{"compound": "BaSc2Se4", "space_group": "Pnma", "method": "r2SCAN+SOC", "r2SCAN-calculated gap including spin-orbit effects [eV]": 1.18}
{"compound": "LaTiSbO6", "space_group": "P-31c", "method": "r2SCAN+SOC", "r2SCAN-calculated gap including spin-orbit effects [eV]": 3.57}